Computed values

Task: estimate the HSE06 result for the Ti(Ga)–Si(Ga) pair in β-Ga₂O₃ (charge +1, spin 1/2, on the Ga site with 4 O at a mean 1.84 Å and the Ga site with 6 O at a mean 2.00 Å, about Cs symmetry, nucleus: Ti with 6 O at 1.96 to 2.14 Å, part of the defect and with the most spin) (remark: not checked against measurements).
Answer: e²qQ/h of ⁴⁷Ti 46.5 MHz and asymmetry parameter η 0.26

Task: estimate the PBEsol on HSE06 geometries result for the F(O)–F(O) pair in rutile TiO₂ (charge 0, spin 1, about C2 symmetry, nucleus: Ti with 6 O at 2.00 to 2.03 Å, with the most spin, mean of 2 alike) (remark: not checked against measurements).
Answer: e²qQ/h of ⁴⁷Ti 11.6 MHz

Q: What does DD-PBE0 on HSE06 geometries give for a Rh(Ti) center in tetragonal TiSrO₃ (charge 0, spin 1/2, about C1 symmetry, nucleus: Ti with 6 O at 1.87 to 2.04 Å, 3.95 Å from the atom with the most spin) (remark: not checked against measurements; some of the distortion may be the host's own)?
A: The e²qQ/h of ⁴⁷Ti is 3.51 MHz.

Task: estimate the HSE06 result for the Ti(Al)–Si(Al) pair in wurtzite AlN (charge 0, spin 1, about C1 symmetry, nucleus: Ti with 4 N at 2.06 to 2.18 Å, part of the defect and with the most spin) (remark: not checked against measurements).
Answer: e²qQ/h of ⁴⁷Ti -10.9 MHz and asymmetry parameter η 0.28

Q: What does PBEsol on HSE06 geometries give for the Zr(Hf)–Ti(Hf) pair in monoclinic HfO₂ (charge +1, spin 1/2, about C1 symmetry, nucleus: Ti with 7 O at 1.88 to 2.24 Å, part of the defect, 2.06 Å from the atom with the most spin) (remark: not checked against measurements)?
A: The e²qQ/h of ⁴⁷Ti is 12.0 MHz.